First-principles data

At the r2SCAN+rVV10 level, Ga<sub>4</sub>AlBN<sub>6</sub> (R3, rhombohedral) shows a volume of 10.1 Å³/atom.